Simulation summary

- methylated amorphous SiO2 (a model of SiOCH), with 2.8 Si-CH3 and 1.4 OH per nm², reaction OH* + CF3COOH → O2CCF3* + H2O, 1.45 nm² cell: ωB97M-V//r2SCAN+rVV10 (remark: r2SCAN+rVV10 missed its lab check on barriers; one patch of a glass that a learned potential made; the slab may have a lower form) activation barrier (from the adsorbed state) 0.97 eV, transition-state energy (relative to the separated reactants) 0.18 eV
- gas-phase reaction WF6 + cyclo[OSiH2OSiH2] → W(OSiH2OSiH2F)F5, second reactant: a molecular model of a siloxane ring of two Si; surface modeled: silica: transition-state theory with Eckart tunneling on ωB97M-V//ωB97X-D3(BJ) (remark: not checked against measurements; overstated, as the saddle lies below the reactants) log10 of the reaction probability per collision (100 °C, high-pressure limit) -4.5, log10 of the reaction probability per collision (200 °C, high-pressure limit) -4.6, log10 of the reaction probability per collision (300 °C, high-pressure limit) -4.6, log10 of the reaction probability per collision (400 °C, high-pressure limit) -4.7
- H2O(a) → OH(a) + H(a) on the Mo(110) surface with a preadsorbed fluorine density of 10.7 atoms/nm², periodic surface cell of 1.12 square nanometres: optB88-vdW//rev-vdW-DF2 (remark: the same calculation in rev-vdW-DF2 missed its lab check on clean surfaces' barriers; the layer has a lower arrangement that the search missed; the barrier may be too high, as the path starts above the reactants' lowest state; any barrier to entering the layer is left out) energy of the transition state relative to the gas-phase reactant -0.02 eV
- reaction Ni(iPr-dad)2* → Ni(iPr-dad)* + iPr-dad* on Ni-terminated δ-Ni2Si(100) (axes b < a < c), iPr-dad: 1,4-diisopropyl-1,4-diazabutadiene: optB88-vdW//rev-vdW-DF2 (remark: the same calculation in rev-vdW-DF2 missed its lab check) activation barrier from the adsorbed reactant 0.97 eV, energy of the transition state relative to the gas-phase reactant -1.34 eV
- one Pd atom on free-standing monolayer 1H-MoTe2 with O in place of one Te of the upper face, where it lands from above, in a periodic sheet of 63 atoms: HSE06+rVV10 on r2SCAN+rVV10 geometries highest filled level relative to the vacuum (on the atom's side) -5.28 eV, lowest empty level relative to the vacuum (on the atom's side) -3.79 eV
- C (carbon) (Fd-3m), interstitial As (As(i)), charge state +2, 1 unpaired electron: hybrid DFT (HSE06) (remark: from a small supercell, whose images affect the defect strongly) distance from As to C (the nearest C) 1.74 Å, stretching force constant between As and C (the nearest C) 33.3 eV/Å², distance from As to C (the 2nd nearest C) 1.75 Å, stretching force constant between As and C (the 2nd nearest C) 31.3 eV/Å², distance from As to C (the 3rd nearest C) 1.76 Å, stretching force constant between As and C (the 3rd nearest C) 28.7 eV/Å²
- gas-phase reaction Rh(hfac)(chd) → Rh(chd) + hfac, chd: 1,3-cyclohexadiene, hfac: hexafluoroacetylacetonato: a collision-limit estimate on PBE0-D3(BJ) (remark: not checked against measurements; a structure keeps a stray imaginary mode) log10 of an upper bound on the high-pressure rate constant in s⁻¹ (200 °C) -30.7, log10 of an upper bound on the high-pressure rate constant in s⁻¹ (300 °C) -21.5, log10 of an upper bound on the high-pressure rate constant in s⁻¹ (400 °C) -15.0
- a-InGaZnO4 (cooling rate 270 K/ps), Ga atom (bonded to 5 O at 1.87 to 2.04 Å), pristine structure from quench run 4: LAK on r2SCAN geometries (remark: such values missed their lab check; a learned potential made the glass; the sign means little, as η is near 1) quadrupole coupling C_Q of ⁷¹Ga 10.2 MHz
- Si dangling bond (backed by two N and one O) with added H near the interface of Si2N2O on Si(001), d_int = 3.5 Å (in a-Si2N2O, from interface #1): HISS (remark: one site in one model; shallow levels aren't counted; a lower structure may be missing) stable charge across the gap of Si 0.00 e
- Si(111), with one H on each top Si atom, then modified (added HF: 3.5 per nm²), recoil ejection of SiF3 from the surface, kick along the outward normal to the group SiF3 as a whole, which has 1 Si-Si bond to the surface and whose Si lies 0.93 Å below the highest atom, 1.15 nm² cell at 0 K, one trajectory after a recoil of 4.498 eV: r2SCAN molecular dynamics kinetic energy of the SiF3 along the normal (at 16.3 fs) 3.76 eV, kinetic energy of the SiF3 along the normal (at 35.8 fs) 2.61 eV, kinetic energy of the SiF3 along the normal (at 58.3 fs) 1.56 eV, kinetic energy of the SiF3 along the normal (at 91.3 fs) 0.62 eV, kinetic energy of the SiF3 along the normal (at 151.3 fs) 0.16 eV
- Cu2O(100) with 5.6×10¹⁴ cm⁻² bridging OH (copper native oxide model), reaction O-H* + MoOF4 → O-MoF4(OH)*, 1.43 nm² periodic slab model: rev-vdW-DF2//r2SCAN+rVV10 (remark: r2SCAN+rVV10 missed its lab check on barriers) transition-state energy (relative to the separated reactants) -0.15 eV
- B4 zinc(II) oxide, Zn-site Nb (Nb(Zn)), defects of charge +3 at 1×10²⁰ cm⁻³, no scattering by free electrons or holes, mean over crystal directions: HSE06 (partly with r2SCAN force constants) + T-matrix and Boltzmann transport (remark: the same calculation in r2SCAN missed its lab check on dopants that give free carriers; the defect's scattering is probably a little low; the change in the bonds probably reaches beyond the atoms calculated) lattice thermal conductivity at 300 K (with only the defect's force-constant change) 28.4 W/(m K)